## Co2GeO4 (space group R-3m, no. 166)
r2SCAN+U results
Vzz(Ge): -0.108 ×10²¹ V/m²
ηQ(Ge): 0.68
Ge quadrupolar coupling magnitude: 0.510 MHz
max. NQR freq. (Ge): 0.082 MHz

## UGdLi4O6 (space group C2, no. 5)
r2SCAN+U results
n-type DOS effective mass: 16 m₀
conduction-band effective DOS at 300 K: 1.5e+21 cm^-3
energy separation to the next conduction band of the same spin: 0.02 eV
density-of-states mass md* for holes: 32 m₀
valence-band effective DOS at 300 K: 4.6e+21 cm^-3
energy separation to the next valence band of the same spin: 1.26 eV